Calculated properties

* Zr₄N₅ (zirconium nitride) [I4/m]: r2SCAN shear modulus 128 GPa, Young's modulus 319 GPa
* LaCoSi [I41md]: PBE shear modulus 31.1 GPa, Young's modulus 84 GPa
* CrSiP₂N₆ [C2/c]: r2SCAN shear modulus 137 GPa, Young's modulus 341 GPa
* Ti₆InPb intermetallic [P4/mmm]: r2SCAN shear modulus 59 GPa, Young's modulus 149 GPa
* Ni₅ZnGe₂ (nickel zinc germanide) [Pmm2]: r2SCAN shear modulus 39 GPa, Young's modulus 109 GPa
* Ca₂Sb (calcium antimonide) [I4/mmm]: r2SCAN+rVV10 shear modulus 30 GPa, Young's modulus 72 GPa
* Ru3Pd [P63/mmc]: r2SCAN shear modulus 143 GPa, Young's modulus 368 GPa
* tetragonal Mo2B [I4/mcm]: r2SCAN shear modulus 157 GPa, Young's modulus 402 GPa
* ScGa₂ intermetallic [Imma]: r2SCAN shear modulus 55 GPa, Young's modulus 137 GPa
* Al₆CrGeO₁₁(OH)₃ [P1]: r2SCAN+U shear modulus 150 GPa, Young's modulus 366 GPa
* CoBe₄Al intermetallic [F4̄3m]: r2SCAN shear modulus 176 GPa, Young's modulus 386 GPa
* Na₂CuBe₃P₃ (sodium copper beryllium phosphide) [Cm]: r2SCAN+rVV10 shear modulus 42 GPa, Young's modulus 103 GPa
* LiCuO₂ (lithium copper oxide) [C2/m]: r2SCAN shear modulus 49 GPa, Young's modulus 124 GPa
* NaAlMo₂O₈ (sodium aluminum molybdenum oxide) [P3̄m1]: r2SCAN shear modulus 31.8 GPa, Young's modulus 81 GPa
* YPd₂Ge₂ (yttrium palladium germanide) [I4/mmm]: r2SCAN shear modulus 40 GPa, Young's modulus 108 GPa
* EuRhCuP₂ (europium rhodium copper phosphide) [P4/nmm]: r2SCAN shear modulus 37 GPa, Young's modulus 94 GPa